Computed values

an isolated pair of neutral S and Ba atoms, lowest electronic state found, classical scattering by the repulsive part of the potential, by centre-of-mass energy by scalar-relativistic CCSD(T) (remark: not checked against measurements) -> momentum-transport cross section for collisions at 100 eV 4.82 Å², momentum-transport cross section for collisions at 300 eV 2.85 Å², momentum-transport cross section for collisions at 1000 eV 1.38 Å²
single NH3 molecule on pristine unsupported hexagonal BL SiO2 by HSE06-D3(BJ) on r2SCAN+rVV10 geometries (remark: r2SCAN+rVV10 missed its lab check on the few such cases measured) -> physisorption binding energy E_b (negative for a bound state) -0.140 eV, energy of the local minimum inside the opening referenced to the gas-phase species -0.026 eV
isolated neutral Na–Pb atom pair, lowest electronic state found, relative to the separate atoms by scalar-relativistic MP2 (remark: not checked against measurements; lacks spin-orbit coupling, which matters here) -> interaction energy at a separation of 2.6 Å -0.967 eV
Mo(110)/a-Al2O3/Mo(110) MIM structure with 6.2 added oxygen atoms per nm², O atom (bonded to 1 Al at 1.83 Å and 4 Mo at 2.21 to 2.54 Å; 1.2 Å outside the electrode's outer plane) in a stack by PBEsol ΔSCF on r2SCAN geometries (remark: atoms' shifts narrowly missed their lab check; one small model of the interface; the stack has a lower, rebuilt form; the oxide's binding energies are probably too high) -> E_B(O 1s) relative to E_F, calibrated to one measured peak 531.12 eV